Calculated properties

At the evGW@r²SCAN level, In3Al2PSb4 in C2 (+1.5% biaxial strain in the (001) plane) shows a computed direct band gap of 1.078 eV.

According to PBEsol+DMFT, Ta7Ni in I4/mmm (at 4.5 GPa) has a computed band-gap energy of 0.00 eV.

At the r2SCAN level, monoclinic MgVSbO<sub>6</sub> in Cm (remark: doubtful) shows an orientationally averaged effective hole mass (harmonic average) of 6.456 mₑ.

At the r2SCAN level, trigonal Sc<sub>2</sub>TiO<sub>3</sub> in P-3m1 (with the lattice vectors of Sc<sub>2</sub>TiN<sub>3</sub>) shows a mean NN distance of 2.195 Å and an average distance from the O site to its 6 nearest neighbors of 2.204 Å.